Simulation summary

Crystal & Space group & Case & Functional & Density of states within about 0.4 eV of the Fermi level [states/eV per atom] & Spin polarisation near the Fermi level [%] & Net spin moment of the cell [μB] & Largest spin moment on one atom [μB] \\
\hline
bcc iron & Im$\bar{3}$m & substitutional Mo impurity, 1 in 32 & DFT (LDA) & 0.985 & 26.74 & 65.99 & 2.362 \\